DFT results

r²SCAN+rVV10 gives the (100) surface of Ni4Cu3Zn in I4/mmm (4.0 Å film) a calculated energy band gap of 0.00 eV.
PBEsol predicts that Ca3Zn2Si4 in No. 12 has an atomic volume of 20.3 A^3/atom.
PBEsol predicts that Sn4SbP2 in No. 166 (remark: doubtful) has a density of electronic states g(E) within roughly 0.2 eV on either side of the Fermi level of 0.383 states/eV per atom.
r²SCAN+rVV10 gives a neutral Mo-on-Te antisite (site 5 of 6) in WMo3Se2Te6 in Cm (24-atom cell) a mean radial displacement of the defect's first coordination shell (positive outward) of -0.167 angstrom and a maximum host-atom displacement of 0.195 angstrom.
MS-PBEl predicts that BeHgS2(11-20) surface in No. 160 (7.5 Å thick) has a CBM depth below vacuum of 3.92 eV.
SevenNet-l3i5 (machine-learned potential) gives the (101) surface of Sc5ZrAu4 in P4/mmm (9.8 Å film) a surface energy of 0.99 J/m2.
HISS gives Mg4PtSi2 in No. 166 a density of electronic states g(E) within roughly 0.2 eV on either side of the Fermi level of 0.322 states/eV per atom.
PBEsol predicts that Mn_Ni in FeNi2S4 in No. 141 (1 out of 8) has an a-axis length of 6.545 angstrom, a lattice parameter c of 9.256 angstrom, a ⟨d_NN⟩ (dopant site, 6-fold coordination) of 2.275 angstrom and a ΔV_atom/V_atom of 0.588 %.
PBEsol gives RbLiH2Br2Cl2 in No. 5 an incompressibility of 12 GPa.
PBEsol gives BaSr2Ca4(11-20) surface in No. 156 (10.0 Å thick) a density of electronic states g(E) within roughly 0.2 eV on either side of the Fermi level of 1.433 states/eV per atom.
mBEEF gives Ni_Au in SrAuP in No. 194 (1 out of 8) (remark: doubtful: it includes the strain energy of another functional's geometry) a substitutional energy of 0.41 eV.
r²SCAN+rVV10 gives Co13Au2Ni12 in Cm (close pair) (remark: doubtful: it includes the strain energy of another functional's geometry) an energy of the pair relative to the two isolated defects of -0.093 eV.